WC run on orthorhombic NiFe7 (space group Cmmm, no. 65), +3.6% biaxial strain in the (001) plane finished: net magnetic moment μ = 2.03 Bohr magnetons per atom